Simulation summary

r²SCAN+rVV10 predicts that Ru₂OBr₈ (C2/m) has a formation energy of -0.38 eV per atom.